First-principles data

formula; symmetry; case; theory; result
Mn2PtPd5; P4/mmm; on the lattice of Mn2PtNi5; DFT (r2SCAN); calculated energy gap 0.00 eV
TiHf2NbO8; Pmmm; -; SevenNet-0 (machine-learned potential); lowest optical-branch frequency at the BZ center (negative for an imaginary mode) -115.0 1/cm